Calculated properties

MoS2, recoiling Mo atom, 2H polytype, bonded to 6 S, 150-atom cell at 0 K, at r2SCAN+rVV10's lattice, kicked along [0.69 0.31 -1 -0.51], 31° from pointing at a bonded neighbour, on a line that passes 1.2 Å from the S atom 2.1 Å ahead by r2SCAN molecular dynamics (remark: not checked against measurements; from the kinematics of one head-on collision with a free atom) => threshold Xe ion energy for any lasting displacement damage 22.1 eV, minimum incident electron energy to transfer the threshold displacement energy (any surviving defect) 596 keV
Ga1 In1 O4 Zn1, PKA on the O sublattice, layered Ga/Zn-ordered structure (b < a < c), PKA bonded to 2 Ga and 2 Zn, 182-atom supercell at 0 K, recoil along [0.54 1 0.46], 52° from aiming at a bonded neighbour, passing 1.1 Å from the In atom 4.6 Å ahead by r2SCAN molecular dynamics (remark: this method missed its lab check in oxides; may be off, as a trajectory didn't conserve energy well; may depend on the k-points and the cell's size; from the kinematics of one head-on collision with a free atom) => threshold Xe ion energy for any lasting displacement damage 35.4 eV, minimum incident electron energy to transfer the threshold displacement energy (any surviving defect) 91.7 keV